Crystal, System, Method, Remark, Result
"SnS2 under HfSSe (S-Hf-Se from the bottom), AbC AcB-stacked bilayer", "stacking listed bottom to top, anions in uppercase, layers strained to a common in-plane lattice constant", r2SCAN+rVV10, not checked against measurements, interlayer spacing between the facing atomic planes 3.116 Å; electrostatic potential step (vacuum above minus below) -4.1 mV; interlayer shear mode of rigid layers 13.5 cm-1; interlayer breathing mode of rigid layers 30.0 cm-1; electron transfer from the lower layer to the upper -1.43 ×10¹² cm⁻²
SWSe/SeWS bilayer of Janus WSSe in the AbA BcB configuration, "+2% equibiaxial strain, bottom-up stacking notation, uppercase anions", r2SCAN+rVV10, not checked against measurements, interlayer spacing between the facing atomic planes 3.300 Å; electrostatic potential step (vacuum above minus below) -42.6 mV; interlayer shear mode of rigid layers 14.6 cm-1; interlayer breathing mode of rigid layers 26.2 cm-1; splitting of the top two valence bands at K 51 meV; mean electrostatic potential at the upper layer's atoms minus the lower's -41.6 mV
bilayer of HfSSe (S-Hf-Se from the bottom) on HfSSe (Se-Hf-S from the bottom) in AcB CbA stacking, "sites labeled bottom to top, uppercase for anions and lowercase for cations", DFT (LDA), not checked against measurements, interlayer spacing between the facing atomic planes 2.995 Å; interlayer shear mode of rigid layers 7.1 cm-1; interlayer breathing mode of rigid layers 27.7 cm-1
SeMoS/SMoSe bilayer of Janus MoSSe in the AbA BcB configuration, "-2% equibiaxial strain, bottom-up stacking notation, uppercase anions", rev-vdW-DF2, not checked against measurements; sensitive to the choice of valence shells, interlayer spacing between the facing atomic planes 3.005 Å